formula	system	theory	remark	defect charge q stable over the whole Si0.75Ge0.25 bandgap [e]
SiO2 on strained Si0.75Ge0.25(001), lattice-matched in-plane to Si	Si dangling bond (backed by two Si and one Ge, a model of the Pb1 centre) with P in place of the Si near the interface, depth in Si0.75Ge0.25 = 1.0 Å, relative to interface 1	HSE06	one site in one model; shallow levels aren't counted	0.00